Computed values

clean (101̄0)-oriented AlN surface, F atom (bonded to C, and to Al of the surface; F-C 1.43 Å, F-surface Al 1.97 Å) of intact adsorbed hexafluoroacetylacetone (enol), θ = 1.08 nm⁻² | r²SCAN+rVV10 (remark: at best metastable, as a reacted form is lower) | height h above the top non-H atom of the adsorbate-free slab 1.7 Å
bare MgO(100), Cl atom (in Cl3Ti; bonded to Ti; Cl-Ti 2.21 Å) of the adsorbed product of the step TiCl4 → TiCl3* + Cl*, coverage 0.71 per nm² | r²SCAN+rVV10 (remark: the product may have lower forms) | height h above the top non-H atom of the adsorbate-free slab 2.8 Å
clean (001) face of HfO₂ in the monoclinic phase, Cl atom (bonded to 2 Hf of the surface; Cl-surface Hf 2.54 to 2.76 Å) of reacted Si2Cl6 (split into Cl4Si2 (on O) and 2 × Cl (on Hf)), θ = 0.95 nm⁻² | r²SCAN+rVV10 (remark: the surface is metastable, as it has a lower form; other products may be lower) | height h above the top non-H atom of the adsorbate-free slab 0.8 Å
clean (1̄11) face of ZrO₂ in the monoclinic phase, I atom (bonded to Hf, and to Zr of the surface; I-Hf 2.95 Å, I-surface Zr 3.06 Å) of intact adsorbed HfI4, θ = 0.75 nm⁻² | r²SCAN+rVV10 | height h above the top non-H atom of the adsorbate-free slab 1.6 Å
bare Cu(111), O atom (in C4CoO4; bonded to C; O-C 1.14 Å; one of 2 alike) of reacted Co2(CO)8 (split into 2 × C4CoO4 (on Cu)), coverage 1.14 per nm² | r²SCAN+rVV10 (remark: other products may be lower) | height h above the top non-H atom of the adsorbate-free slab 5.1 Å